hybrid DFT (HSE06) predicts that AgCaMgY (F-43m, #216) ([110] axis strained uniaxially by +2.4%) has a volume of 27.1 Å³/atom.
DFT (PBEsol) predicts that CaN4SrZr2 (P4mm, #99) has a volume of 16.2 Å³/atom.